Calculated properties

With r2SCAN+rVV10//rev-vdW-DF2, we obtain for CH$_3$CHC adsorbed on the ZrAl$_3$(110) surface, D0₂₃ structure, Al-terminated (remark: the same calculation in rev-vdW-DF2 missed its lab check) a formation energy (against CH4(g) and H2(g)) of 3.20 eV.

With RPBE//r2SCAN+rVV10, we obtain for the reaction Ga(C2H5)2* → GaC2H5* + H* + C2H4(g) (β-hydride elimination; the group's β H atom goes to a surface Ga atom that is three or more bonds from its site) at two bonded surface atoms (Ga-H and P-Ga(C2H5)2) on otherwise clean GaP(110) (1.25 nm² cell) (remark: not checked against measurements) a reaction energy (to the separated products) of 0.79 eV, a reaction energy (to the adsorbed products, before desorption) of 0.74 eV and a desorption energy of the gaseous product of 0.05 eV.

Calculations on the $\mathrm{B_{Ga}}$–$\mathrm{As_{N}}$ pair in wurtzite GaN (charge +1, spin 1/2, about Cs symmetry, nucleus: Ga with 4 N at 1.95 to 2.10 Å, 3.12 Å from the atom with the most spin) with r2SCAN on HSE06 geometries (remark: the isotropic part lacks core polarization; in a test radical the isotropic part was over 25% off the all-electron value) yield an isotropic ⁶⁹Ga hyperfine coupling a of -18.8 MHz and an axial ⁶⁹Ga hyperfine coupling b (A∥ = a + 2b) of 1.53 MHz.

Calculations on the etch step HCl(g) → Cl (on 1 Zr) + H (on 1 O), with the surface's Zr-F, Zr-F and Zr-F formed, and F-Zr, Zr-F and Zr-F parted (HCl splitting its H-Cl bond, starting over Zr and O) on fluorinated monoclinic-phase ZrO$_2$($\bar{1}$11), surface F density 18.0 nm⁻² (periodic slab with a lateral area of 1.33 nm²) with r2SCAN+rVV10 (remark: the saddle covers only a later part of the step; the surface is metastable, as it has a lower form) yield a zero-point correction to the activation barrier (from the adsorbed state) of -0.04 eV and a zero-point correction to the transition-state energy (relative to the separated reactants) of 0.01 eV.

Calculations on an O atom (bonded to 2 Ga and 1 Zn; 2.20 Å from the defect) at an O vacancy (charge 0; the missing O was bonded to 3 Ga; nearest metals Ga at 1.6 Å, Ga at 1.7 Å, Ga at 2.1 Å, Zn at 2.8 Å and Ga at 3.0 Å) in a-GaZnO (Ga:Zn = 5:1) with HSE06 on r2SCAN geometries (remark: such values missed their lab check; a learned potential made the glass) yield a quadrupole coupling C_Q of ¹⁷O of 4.84 MHz.

Calculations on the $\mathrm{Ge_{La}}$–$\mathrm{Ge_{La}}$ pair in hexagonal La$_2$O$_3$ (charge -2, on the O site with 4 La at 2.37 to 2.45 Å, atom: Ge with 3 O at 1.83 to 2.10 Å, part of the defect) with r2SCAN ΔSCF (remark: such values missed their lab check) yield a core-level Ge 2p binding-energy shift (relative to Ge on La's site at charge +1) of -1.53 eV, an initial-state part of the Ge 2p shift (relative to Ge on La's site at charge +1) of -1.29 eV and a final-state (screening) part of the Ge 2p shift (relative to Ge on La's site at charge +1) of -0.24 eV.

Calculations on gaseous mmp (name: 1-methoxy-2-methyl-2-propoxyl radical) with binary-encounter-Bethe (BEB) theory on G0W0 levels//ωB97X-D3(BJ) (remark: not checked against measurements) yield a total electron-impact ionization cross section at 10 eV of 0.00824 Å², a total electron-impact ionization cross section at 12 eV of 0.317 Å², a total electron-impact ionization cross section at 15 eV of 1.54 Å², a total electron-impact ionization cross section at 20 eV of 5.10 Å², a total electron-impact ionization cross section at 30 eV of 10.8 Å² and a total electron-impact ionization cross section at 50 eV of 15.8 Å².

Calculations on the elementary step MoO$_2$I$_2$* → MoO$_2$I* + I* on NH-covered Mo(110) with 10.7 preadsorbed NH per nm² (simulation cell of 1.12 nm² in the surface plane) with harmonic transition-state theory on rev-vdW-DF2 (remark: this method missed its lab check on clean surfaces' barriers; the layer rearranges into a higher form than its reference, and a lower one may exist; may be too fast, as any rise to the separated fragments isn't counted) yield a log10 of the forward rate constant in s⁻¹ (200 °C) of 1.7, a log10 of the forward rate constant in s⁻¹ (300 °C) of 3.6, a log10 of the forward rate constant in s⁻¹ (400 °C) of 5.0 and a log10 of the reaction probability per collision from the gas (300 °C, if the layer doesn't block it) of 0.0.

Calculations on the band of the in-plane vibration of H bonded to three Ru (mixed with the bend of NH bonded to three Ru; 2 modes per cell) at the reacting site after the step NH2* → NH* + H* (earlier: NH2 is adsorbed alone) on adsorbate-free Ru(0001) (lateral cell size 1.0 nm²) with PBEsol (remark: such values missed their lab check in r2SCAN+rVV10; the product may have lower forms) yield a harmonic wavenumber (intensity-weighted mean) of 772 cm-1.

Calculations on the reaction Ir(hfac)(CO)2* → Ir(CO)2* + hfac* on Ir(211) precovered with 7.7 NH per nm² (1.82 nm² cell, hfac: hexafluoroacetylacetonate) with harmonic transition-state theory on RPBE//rev-vdW-DF2 (remark: the barrier may be far too high, as the path may not begin at the reactant's lowest pose; DFT didn't follow the whole path; may be too fast, as any rise to the separated fragments isn't counted) yield a log10 of the reaction probability per collision from the gas (300 °C, if the layer doesn't block it) of -12.8.

Calculations on a 3-atom In cluster on hydroxylated monoclinic HfO2(-111), with 2.3 terminal OH and 2.3 bridging OH per nm² (lowest form found, unreacted with the surface) with rev-vdW-DF2 (remark: the same calculation in r2SCAN+rVV10 missed its lab check) yield a binding energy per atom against isolated adatoms (positive if bound) of 0.23 eV, an energy to detach one atom as an isolated adatom of 0.31 eV and a binding energy per atom against free atoms (positive if bound) of 1.60 eV.

With r2SCAN+rVV10 on rev-vdW-DF2 geometries, we obtain for an ordered monolayer of the thiol C7H8S (R-SH → RS* + ½ H2, R = benzyl) on bare Cu(100) substrate (molecular coverage 5.26 nm⁻², 2 per periodic cell) (remark: this kind of calculation missed its lab check; without the metal adatoms that real thiolates bind; such changes were mostly too negative) a change in work function on coating of -1.21 eV.

With harmonic transition-state theory on r2SCAN+rVV10//rev-vdW-DF2, we obtain for the reaction SiH$_2$Cl$_2$* → SiHCl$_2$* + H* on Si-terminated PtSi(011) (axes b < a < c) precovered with 17.7 Pt per nm² (simulation cell of 1.58 nm² in the surface plane) (remark: the same calculation in rev-vdW-DF2 missed its lab check on clean surfaces' barriers) a log10 of the reaction probability per collision from the gas (300 °C) of 0.0.

Calculations on the splitting of surface-bound SiF$_2$N(CH$_3$)$_2$ into surface-bound N(CH$_3$)$_2$ and SiF$_2$ on the Si-terminated (210) face of HfSi (b shortest, a longest) with harmonic transition-state theory on RPBE//rev-vdW-DF2 yield a log10 of the forward rate constant in s⁻¹ (200 °C) of 8.1, a log10 of the forward rate constant in s⁻¹ (300 °C) of 9.2, a log10 of the forward rate constant in s⁻¹ (400 °C) of 9.9 and a log10 of the backward rate constant in s⁻¹ (300 °C, per site at unit coverages) of 10.6.

Calculations on the $\mathrm{O_{i}}$–$\mathrm{C_{Ge}}$ pair in Ge-I (at the measured lattice, charge 0, Cs symmetry, local vibrational mode: the 2nd highest of 5) with r2SCAN yield a share of the mode's kinetic energy (on the defect's C) of 0.92, a share of the mode's kinetic energy (on a Ge 2.05 Å from the defect's C) of 0.03, a share of the mode's kinetic energy (on a Ge 1.76 Å from the defect's O) of 0.02, a share of the mode's kinetic energy (on the defect's O) of 0.02 and an angle of the motion from a ⟨110⟩ direction (for the defect's C) of 7 degrees.

Calculations on a Zn atom (bonded to 4 O at 1.96 to 2.04 Å) in a-GaZnO (Ga:Zn = 1:2) (pristine, quenched model 5) with HSE06 on r2SCAN geometries (remark: such values missed their lab check; a learned potential made the glass) yield a quadrupole coupling C_Q of ⁶⁷Zn of 23.8 MHz.

With ωB97M-V/SMD//B3LYP-D4 with no outer waters, we obtain for the aqueous conversion of [Co(C4H5O6)(H2O)4]²⁺ (octahedral, singlet, ligand bound by 1 alcohol OH and 1 carboxyl O, protonated at alcohol O, carboxyl O and coordinated alcohol O) to [Co(C4H5O6)(H2O)5]²⁺ (octahedral, singlet, ligand bound by 1 carboxyl O, protonated at alcohol O ×2 and carboxyl O) (balanced by liquid water; ligand, in any protonation state: L-tartrate) (remark: not checked against measurements) a standard Gibbs energy change at 25 °C of 15.7 kJ/mol.

With LC-ωPBE-D3(BJ)/SMD//B3LYP-D4, we obtain for the reaction in water with H$_2$O and Si(OH)$_3$(SiH(SiH$_3$)$_2$) as reactants and Si(OH)$_4$ and SiH$_2$(SiH$_3$)$_2$ as products (pure water as a continuum only, non-dissociated solutes at 1 mol/L) (remark: checked against only a few measurements) a Gibbs energy of reaction at 25 °C of -105.4 kJ/mol.

Calculations on the gas-phase protolysis Co(acac)2 + (CH3)2NNH2 → Co(CH3N(CH3)NH)(acac) + Hacac (Hacac: acetylacetone (enol), acac: acetylacetonate) with ωB97M-V//ωB97X-D3(BJ) (remark: this method missed its lab check on transition metals' reaction enthalpies; a ground state's spin is unsure) yield a reaction enthalpy at 298 K of 132.6 kJ/mol, a Gibbs energy of reaction at 100 °C and 1 bar of 122.2 kJ/mol, a Gibbs energy of reaction at 200 °C and 1 bar of 119.4 kJ/mol, a Gibbs energy of reaction at 300 °C and 1 bar of 116.6 kJ/mol and a Gibbs energy of reaction at 400 °C and 1 bar of 113.8 kJ/mol.

With HISS, we obtain for the H interstitial near the interface between HfO$_2$/SiO$_2$ and Si$_{0.5}$Ge$_{0.5}$(001) strained to Si (interface 1 (upper Si$_{0.5}$Ge$_{0.5}$(001) against SiO$_2$) + 1.3 Å into a-SiO$_2$, 1 Si bonds at charge +1, 1 Si bonds at charge -1) (remark: one site in one model; its rebonding leaves an atom further out short of a bond; not converged with the cell's size; the same calculation in HSE06 missed its lab check) a transition level above valence band of Si0.5Ge0.5 (+1/-1) of 0.02 eV.

Calculations on wurtzite AlN with B on 8.33% of the cation sites and La on 8.33% of the cation sites (stress-free, one quasi-random Al40B4La4N48 cell, uniform polarization reversal through the layered hexagonal structure) with r2SCAN+rVV10 (remark: not checked against measurements) yield a switching barrier of 300.8 meV per formula unit, an energy of the reversed state relative to the start, with the dopants left in place of -3.6 meV per formula unit and a spontaneous polarization (half the charge switched along c) of 128.9 μC/cm².

Calculations on a surface Ga atom (bonded to 2 As, and to F of the adsorbate; 0.3 Å below the adsorbate-free surface's top heavy atom) beside reacted NF3 (split into FN (on As and Ga) and 2 × F (on Ga)) on bare GaAs(110) (coverage 0.74 per nm²) with HSE06 ΔSCF on r2SCAN+rVV10 geometries (remark: its lab check passed, but had no case like this; other products may be lower) yield a core-level Ga 2p3/2 binding-energy shift (relative to the substrate's own line) of 0.47 eV.

Calculations on Rh(hfac)(CO)2 adsorbed on Rh(211) precovered with 5.6 NH per nm² (1.78 nm² cell, hfac: hexafluoroacetylacetonate) with rev-vdW-DF2 (remark: this method missed its lab check on clean surfaces; it binds differently on the clean surface) yield a change in adsorption energy from the clean surface (positive if weaker) of 1.30 eV.

With r2SCAN, we obtain for Na migration by the interstitial mechanism in NbC [Fm-3m] a Bader charge of Na (at the transition state) of 0.71 e, a magnetic moment of Na (at the transition state) of 0 μB, a relaxation volume (at the transition state) of 19.1 Å³, a shortest Na-C distance (at the transition state) of 1.97 Å and a shortest Na-Nb distance (at the transition state) of 2.15 Å.

With r2SCAN molecular dynamics, we obtain for the Si PKA in Si$_2$N$_2$O (sinoite structure with axes ordered c < b < a, struck atom with 3 N and 1 O neighbours, 200-atom supercell at 0 K, kicked along [-0.25 0.69 1], 46° from pointing at a bonded neighbour, on a path that misses the O atom 3.3 Å ahead by 0.5 Å, one trajectory after a 46.9 eV recoil) a potential energy over the perfect crystal's (at 3.77 fs) of 6.24 eV, a potential energy over the perfect crystal's (at 5.06 fs) of 8.68 eV, a potential energy over the perfect crystal's (at 7.79 fs) of 11.68 eV, a potential energy over the perfect crystal's (at 10.75 fs) of 16.69 eV, a potential energy over the perfect crystal's (at 16.8 fs) of 22.89 eV and a potential energy over the perfect crystal's (at 25.04 fs) of 22.46 eV.

With r2SCAN+rVV10, we obtain for a short-circuited Pt(111)/wurtzite Al$_{0.67}$Sc$_{0.33}$N(0001)/Pt(111) capacitor (8 cation planes, ordered alloy with zigzag minority-cation chains, fcc Pt in-plane strained to the film, abrupt interfaces and one domain, metal atoms of the top electrode's first plane replaced by Ti, polarization pointing out of the film at the top interface) (remark: not checked against measurements) a mean out-of-plane polar cation-anion offset in the bulk of 0.50 Å.

With rev-vdW-DF2, we obtain for the reaction Ti(CH3)2Cp2* → Ti(CH3)Cp2* + CH3* on N/Ti-terminated TiN(100) (remark: the barrier may be too low, as DFT didn't follow the whole path) a Ti-C distance in the transition state (breaking bond) of 3.49 Å, a magnitude of the transition state's imaginary frequency (rigid slab) of 59 cm-1, a net Bader charge on the adsorbate in the transition state of -0.56 e and a zero-point correction to the forward barrier of -0.06 eV.

With RPBE//r2SCAN+rVV10, we obtain for the removal of one surface atom as WO2Cl2(g) on initially clean monoclinic WO$_3$(001) with 2.8 HCl per nm² adsorbed (lateral cell area of 1.08 nm²) (remark: not checked against measurements; an upper bound) a removal energy (at the easiest site found, with any ligands taken from the surface) of 0.86 eV.

Calculations on H$_3$O⁺-assisted hydrolysis of SiF$_3$–OSiH$_3$ (a cluster mimicking SiO$_2$) at the Si–O bond in water (extra explicit waters: 2, etchant: 1 M, mechanism: associative) with ωB97M-V/C-PCM//B3LYP-D4 (remark: this method missed its lab check; probably too high, as the hydronium must stay beside the bond) yield a Gibbs energy barrier at 25 °C (largest rise from the reactants or any minimum reached first) of 90.7 kJ/mol and a log10 of the Eyring rate per bond in s⁻¹ (25 °C, 1 mol/L of etchant) of -3.1.

With r2SCAN, we obtain for an extra N atom in amorphous Ru37Ta37N26 (in one cell, at the highest saddle of the easiest endless path, with nearby atoms Ta 1.93, Ru 1.98, Ta 2.12 Å away) (remark: a learned potential made the glass) a Bader charge of N of -1.29 e, a rough partial volume of N of 9.6 Å³ and a largest displacement of a host atom (one of N) of 0.63 Å.

With r2SCAN+rVV10, we obtain for a near-interface Si DB (back bonds to 2 Si + 1 O) in HfO$_2$/SiO$_2$/Si(001) model 2 (0.5 Å into the Si from interface 1, the upper (001) face of Si against SiO2, total charge 0, reaction: Si• + HF → Si-F + H) (remark: one path at one site in one model; the released atom ends up bonded, not free; the reactants have a lower arrangement; not checked against measurements) an energy of the initial state relative to the neutral dangling bond alone and HF in the gas of -0.43 eV.

With HSE06 ΔSCF on r2SCAN+rVV10 geometries, we obtain for a surface In atom (bonded to 3 P, and to N of the adsorbate; 0.3 Å below the adsorbate-free surface's top heavy atom; one of 2 alike) beside the adsorbed product of the step N2H4 → NHNH2* + H* (N2H4 dissociates at a bond to H) on clean (110) surface of InP (coverage 0.68 × 10¹⁴ cm⁻²) (remark: its lab check passed, but had no case like this; its calibration, in a metal, may not carry over; the product may have lower forms) a core-level In 3d5/2 binding energy (from the vacuum level of the adsorbate-free surface, calibrated to one measured line) of 449.08 eV.